{"compound": "NiZnRbCl6", "space_group": "No. 5", "method": "DFT-HSE06", "calculated VBM–CBM gap [eV]": 1.5}
{"compound": "Al2Rh2CoMnTi2", "space_group": "No. 115", "method": "DFT-r2SCAN", "calculated VBM–CBM gap [eV]": 0.0}
{"compound": "SnPtPdSr", "space_group": "No. 160", "method": "DFT-HSE06", "calculated VBM–CBM gap [eV]": 0.0}
{"compound": "CdCeK2S4", "space_group": "No. 10", "method": "DFT-HSE06", "calculated VBM–CBM gap [eV]": 1.9}
{"compound": "C13H12N4O2S2", "space_group": "P-1", "method": "DFT-HSE06", "calculated VBM–CBM gap [eV]": 3.9}
{"compound": "RbTiSbO4", "space_group": "P21/m", "method": "DFT-r2SCAN", "calculated VBM–CBM gap [eV]": 3.4}
{"compound": "HfPSe", "space_group": "P4/nmm", "method": "DFT-HSE06", "calculated VBM–CBM gap [eV]": 0.0}
{"compound": "ordered AlSb0.25As0.75", "space_group": "No. 215", "method": "GW (G0W0@r2SCAN)", "calculated VBM–CBM gap [eV]": 1.7}
{"compound": "Dy3(SeO3)4F", "space_group": "P63mc", "method": "DFT-HSE06", "remark": "4f levels left out", "calculated VBM–CBM gap [eV]": 5.5}
{"compound": "Cu2Ti3WP6O24", "space_group": "No. 1", "method": "DFT-HSE06", "calculated VBM–CBM gap [eV]": 1.5}
{"compound": "In2Pd3Ti2", "space_group": "No. 166", "method": "DFT-r2SCAN", "calculated VBM–CBM gap [eV]": 0.0}
{"compound": "NiLiNaH4", "space_group": "No. 107", "method": "DFT-HSE06", "calculated VBM–CBM gap [eV]": 1.3}